At the TASK level, ZnRe2O8 (P-3m1) shows a computed smallest direct gap of 4.739 eV. At the PET-OMat-S (machine-learned potential) level, Pt₃NiPd₈Co₄ (R3m) shows a shear modulus (Hill average) of 66.97 GPa, a Young's modulus (Hill average) of 178.4 GPa, an elastic constant C11 of 283.3 GPa, an elastic constant C12 of 133.6 GPa, an elastic constant C13 of 114.2 GPa and an elastic constant C33 of 301.5 GPa. According to PBEsol, Ru₂Cr(101̄0) surface (P6₃/mmc) (d_slab = 10.7 Å) has a surface energy of 3.11 J/m2. According to PBEsol, AuPdSc₂ (P4/mmm) has a volume of 18.2 Å³/atom. According to rMGGAC, indium replacing tin (In_Sn) in distrontium stannate (Sr₂SnO₄) (Pbam) (1 in every 4 substituted) has a net spin moment of the cell of 1 μB and a largest spin moment on one atom of 0.168 μB. According to PBEsol+DMFT, Al₂Cr₂V₃ (R3̄m) has a largest lasting moment of a d shell in the paramagnet of 0.828 μB and a largest instantaneous moment of a d shell of 2.199 μB. At the PBEsol level, a neutral O interstitial in BaCuN (P-1) (36-atom cell) shows a computed gap between filled and empty levels of 0.000 eV. At the HSE06 level, Fe substituting for Ni in Rb2NiF4 (I4/mmm) (1 in 4) (remark: doubtful) shows a computed widest gap near the Fermi level of 3.525 eV. At the LDA level, phosphorus replacing selenium (P_Se) (site 3 of 4) in a sheet of PtVSe₄ (with 3.12% phosphorus) (remark: doubtful: the moment doesn't fit the electron count, so bands are partly filled on this k-mesh) shows a net spin moment of the cell of 6.685 μB and a largest spin moment on one atom of 1.158 μB. According to r²SCAN, Al₂NbTi₃C₂ (P3m1) has a lattice constant a of 3.059 Å and a lattice constant c of 13.83 Å. According to optB86b-vdW, Sb substituting for Te in Cd5S4Te (I-4m2) (1 in 5) has a computed widest gap near the Fermi level of 0.481 eV and a computed gap between filled and empty levels of 0.000 eV. In experiments on CdS0.8Te0.2 (alloy, wurtzite, P63mc), the optical gap is 2.0 eV (film, direct allowed transition, optical transmission). At the PET-OMat-S (machine-learned potential) level, Pb substituting for In in InSn2Br5 (Fmmm) (1 in 4) shows a substitution energy of 0.57 eV.